First-principles data

LDA run on ordered GaTe0.25Se0.25S0.5 (No. 156) finished: computed smallest direct gap = 0.332 eV
PBEsol run on Ta2O5 (No. 25), +1% uniaxial strain along [001] finished: mean electron effective mass = 0.57 m_e
PBE run on PbZrO2Se (P4/mmm), at 20 GPa (remark: doubtful: the cells may differ in a second way, such as a distortion that only some of them made, so their differences needn't come from the stated change) finished: hole mass (harmonic mean over directions) = 0.118 m_e
PBE run on LuMn6GaGe5 (P6mm) finished: largest spin moment on one atom = 2.070 μB